DFT results

We ran r2SCAN+rVV10 on the reaction N-H* + Hf(NMe2)4 → N-Hf(NMe2)3* + HNMe2 (Hf(NMe2)4 = tetrakis(dimethylamido)hafnium) at a full inhibitor layer of pinacolborane (bound by HBpin + H* → BC6H12O2* + H2; 1.7 per nm²) on a-Si₃N₄ with 4.3 NH₂/nm² and 4.3 NH/nm² (1.16 nm² cell) (remark: one patch of a glass that a learned potential made; the slab has a lower form) and found that its reacting H-N distance at the transition state, shortest of 4 is 1.02 angstrom, its longest reacting H–N distance at the TS (of 4) is 3.52 angstrom, its shorter reacting Hf–N bond distance at the saddle point is 2.28 angstrom and its longer forming-or-breaking Hf-N distance at the TS is 2.47 angstrom. We ran r2SCAN+rVV10 on the reaction [C7H17NO2Si]H* + Hf(NMe2)4 → [C7H17NO2Si]Hf(NMe2)3* + HNMe2 (Hf(NMe2)4 = tetrakis(dimethylamido)hafnium) at a full inhibitor layer of (3-aminopropyl)triethoxysilane (bound by APTES → SiC7H18NO2* + C2H5O*; 1.3 per nm²) on bare W(110) (1.48 nm² cell) (remark: the reference layer relaxed to a lower form) and found that its shorter reacting H–N bond distance at the saddle point is 1.30 angstrom, its longer forming-or-breaking H-N distance at the TS is 1.32 angstrom, its shorter reacting Hf–N bond distance at the saddle point is 2.26 angstrom and its longer forming-or-breaking Hf-N distance at the TS is 2.34 angstrom. We ran r2SCAN+rVV10 on the reaction O-H* + Hf(NMe2)4 → O-Hf(NMe2)3* + HNMe2 (Hf(NMe2)4 = tetrakis(dimethylamido)hafnium) at a full inhibitor layer of imidazole (bound by imidazole + OH* → C3H3N2* + H2O; 3.3 per nm²) on amorphous HfO₂ with 6.7 OH/nm² (1.19 nm² cell) (remark: one patch of a glass that a learned potential made) and found that its reacting H···N separation at the transition state is 1.48 angstrom, its reacting Hf···O separation at the transition state is 3.96 angstrom, its reacting O···H separation at the transition state is 1.11 angstrom and its reacting Hf···N separation at the transition state is 2.13 angstrom. When the reaction [C4H10O3Si]H* + HfCp(NMe2)3 → [C4H10O3Si]Hf(C5H5)(NMe2)2* + HNMe2 (HfCp(NMe2)3 = (cyclopentadienyl)tris(dimethylamido)hafnium) at a full inhibitor layer of butyltrihydroxysilane (bound by Si(nBu)(OH)3 → SiC4H11O3* + ½ H2; 5.1 per nm²), less one molecule per cell, on Ru (0001), bare (1.57 nm² cell) is calculated with r2SCAN+rVV10 (remark: an unconfirmed saddle; the reference layer relaxed to a lower form), the reacting H···N separation at the transition state is 1.07 angstrom, the reacting Hf···O separation at the transition state is 3.09 angstrom, the reacting O···H separation at the transition state is 1.61 angstrom and the reacting Hf···N separation at the transition state is 2.25 angstrom. When the reaction [C4H9O3P]H* + Hf(NMe2)4 → [C4H9O3P]Hf(NMe2)3* + HNMe2 (Hf(NMe2)4 = tetrakis(dimethylamido)hafnium) at a full inhibitor layer of butylphosphonic acid (bound by BuPO3H2 → PC4H10O3* + ½ H2; 5.4 per nm²), less one molecule per cell, on Co (0001), bare (1.47 nm² cell) is calculated with r2SCAN+rVV10 (remark: an unconfirmed saddle), the reacting H···N separation at the transition state is 1.33 angstrom, the reacting Hf···O separation at the transition state is 3.43 angstrom, the reacting O···H separation at the transition state is 1.17 angstrom and the reacting Hf···N separation at the transition state is 2.17 angstrom. We ran r2SCAN+rVV10 on the reaction O-H* + Hf(NMe2)4 → O-Hf(NMe2)3* + HNMe2 (Hf(NMe2)4 = tetrakis(dimethylamido)hafnium) at a full inhibitor layer of (dimethylamino)trimethylsilane (bound by SiMe3(NMe2) + H* → SiC3H9* + C2H7N; 2.8 per nm²) on ZnO(0001) (wurtzite, hydroxylated, bridging OH 5.6/nm²) (1.44 nm² cell) (remark: the polar slab has an unscreened field) and found that its reacting H···N separation at the transition state is 1.23 angstrom, its reacting Hf···O separation at the transition state is 2.18 angstrom, its reacting O···H separation at the transition state is 1.32 angstrom and its reacting Hf···N separation at the transition state is 2.25 angstrom. When the reaction O-H* + Hf(NMe2)4 → O-Hf(NMe2)3* + HNMe2 (Hf(NMe2)4 = tetrakis(dimethylamido)hafnium) at a full inhibitor layer of (dimethylamino)dimethyl(octyl)silane (bound by SiMe2(nOct)(NMe2) + H* → SiC10H23* + C2H7N; 2.8 per nm²), less one molecule per cell, on amorphous SiO₂ with 4.1 OH/nm² (1.45 nm² cell) is calculated with r2SCAN+rVV10 (remark: one patch of a glass that a learned potential made; the reference layer relaxed to a lower form; the slab has a lower form), the reacting H···N separation at the transition state is 1.46 angstrom, the reacting Hf···O separation at the transition state is 2.85 angstrom, the reacting O···H separation at the transition state is 1.10 angstrom and the reacting Hf···N separation at the transition state is 2.14 angstrom. When the reaction [C6H5N]H* + Hf(NMe2)4 → [C6H5N]Hf(NMe2)3* + HNMe2 (Hf(NMe2)4 = tetrakis(dimethylamido)hafnium) at a full inhibitor layer of aniline (bound by aniline → C6H6N* + H*; 2.7 per nm²) on clean NiSi(010) facet (space group No. 62 in the Pnma setting, shortest lattice vector b) (1.13 nm² cell) is calculated with r2SCAN+rVV10 (remark: an unconfirmed saddle; other bonds change too; the slab has a lower form), the shorter reacting H–N bond distance at the saddle point is 1.22 angstrom, the longer forming-or-breaking H-N distance at the TS is 1.41 angstrom, the shorter reacting Hf–N bond distance at the saddle point is 2.26 angstrom and the longer forming-or-breaking Hf-N distance at the TS is 2.50 angstrom.